Compound  System  Method  ⟨d(C–Al)⟩ over 3 Al neighbors of the defect C [Å]
wurtzite aluminum nitride  Ti_Al–C_N pair, charge -1, Cs symmetry  PBEsol at r2SCAN's lattice  1.911